Calculated properties

Within r²SCAN+D3(BJ), a freestanding sheet of W2MoS3Se3 in Cm, no. 8 (1L nanosheet) is found to have an average nearest-neighbour interatomic distance of 2.442 Å, a separation of the outermost nuclei along the surface normal of 3.408 Å, a cell parameter a of 3.239 Å and a cell length b of 16.80 Å.